Simulation summary

Crystal  Symmetry  Functional  Absorption of a small sphere in water (400 to 700 nm) [μm²/μm³]  Absorption of a small sphere in water (700 to 1350 nm) [μm²/μm³]
AlBaBi2  No. 129  r2SCAN+rVV10  16  10
GaLa2Ru2  No. 15  r2SCAN meta-GGA  12  3.9
GaPdRhTi  No. 119  r2SCAN meta-GGA  8.9  4.0
GaZn4Zr5  No. 123  r2SCAN meta-GGA  13  4.1
C2SiSnV4  No. 187  r2SCAN meta-GGA  14  5.3
AcSSb  No. 129  r2SCAN+rVV10  30  4.6
Mo6Ta  No. 148  r2SCAN meta-GGA  9.7  3.9
Ni3Rh  No. 12  r2SCAN meta-GGA  11  2.9
BiHf2  No. 12  r2SCAN meta-GGA  10  3.5
Hf3NPd2  No. 65  r2SCAN meta-GGA  16  5.7
GeNi2Sc5  No. 140  r2SCAN meta-GGA  17  5.8
Nb3Rh4Zn  No. 51  r2SCAN meta-GGA  10  3.5
Bi2Hf3ZnZr3  No. 189  r2SCAN meta-GGA  14  4.5
Sc4Pd2PtAu  R-3m  r2SCAN meta-GGA  31  6.6
β1-PdZn  -  r2SCAN meta-GGA  25  5.0
Ba2PdSn6  No. 164  r2SCAN meta-GGA  15  4.6
ordered Hf0.75Zr0.25N  No. 194  r2SCAN meta-GGA  42  3.2
MnRhTi2  No. 123  r2SCAN meta-GGA  8.4  3.6
AlPt2Y  No. 62  r2SCAN meta-GGA  15  6.1
Cu2Ti2Zn  No. 65  r2SCAN meta-GGA  16  4.7
FePd2  No. 164  r2SCAN meta-GGA  14  4.7
GaSi3Ti2  No. 38  r2SCAN meta-GGA  9.5  4.6
BiMgRu  No. 139  r2SCAN meta-GGA  13  3.8
In2IrRh  No. 225  r2SCAN meta-GGA  17  7.2